Computed values

When Hf4CuAu3Ge8 (space group I-42m) is calculated with PET-OMat-S (machine-learned potential), the bulk modulus B0 is 110 GPa.
When fcc gold (-1.5% biaxial strain in the (111) plane) is calculated with rSCAN (remark: doubtful), the strain energy is 2.770 meV atom⁻¹.
We ran r²SCAN on PbCd2ZnSe4 (space group Cm) (+1.6% biaxial strain in the (010) plane) and found that its strain energy is 2.938 meV atom⁻¹ and its average in-plane stress (tensile positive) is 1.094 GPa.
When In3AlGa2P3Sb3 (space group P31c) is calculated with r²SCAN, the me* is 0.08 m_e.
We ran rVV10 on C5H7N11O6 (space group P-1) (at 2 GPa) and found that its first-shell H bond distance (max.) is 1.081 Å and its volumetric change is -8.060 %.
We ran MACE-MPA-0+D3(BJ) (machine-learned potential) on Cd4AsSe2I (space group Ama2) and found that its modulus of rigidity (Hill average) is 8.36 GPa, its aggregate Young's modulus Y (VRH) is 23.43 GPa, its highest Gamma-point phonon wavenumber of the calculated cell is 241.2 cm^-1, its energy relative to the ordered I-42m structure is -5.286 meV atom⁻¹, its Poisson's ratio from the Hill-averaged bulk and shear moduli is 0.400 and its longitudinal wave velocity of the polycrystalline aggregate is 3.051 km/s.
We ran HSE06 on ScAl5As5Se (space group P1) and found that its calculated band gap Eg is 0.00 eV.
When CuHg2GaSe3S (space group P1) is calculated with MACE-MPA-0 (machine-learned potential), the total energy minus that of the Cm configuration in which 67% of pairs are unlike is -10.75 meV atom⁻¹.
We ran rev-vdW-DF2 on InZnI3 (space group C2/m) and found that its median optical transition energy is 4.717 eV.
When Ba2Pt3CuSn4 (space group P-4m2) (+1.5% uniaxial strain along [001]) is calculated with r²SCAN, the volume is 24.2 A^3/atom.
When Eu2MgZnAl6 (space group C222) (+3% biaxial strain in the (100) plane, other dimensions held) is calculated with r²SCAN (remark: doubtful), the DOS near EF (about ±0.2 eV) is 0.498 states/eV per atom.
When HfZrSn2As2 (space group I-4m2) is calculated with r²SCAN, the volume is 21.6 A^3/atom.
When In3AlAs2Sb2 (space group P3m1) is calculated with PET-OMAD-S (machine-learned potential), the formation energy is -0.13 eV per atom.
We ran SevenNet-l3i5 (machine-learned potential) on PbSO3 (space group P21/m) (+1.2% shear strain between [010] and [100]) and found that its strain energy is 0.033 meV atom⁻¹ and its tangential stress is 0.060 GPa.
We ran PET-MAD-S 1.6 (machine-learned potential) on TiTa2W8 (space group C2/m) and found that its volume is 16.3 A^3/atom.
We ran SOGGA11 on Pd3Sb2Sn3 (space group R-3m) (remark: doubtful: it relaxed to a cell whose proportions differ from the given one's by over 8%) and found that its formation energy is -0.20 eV per atom.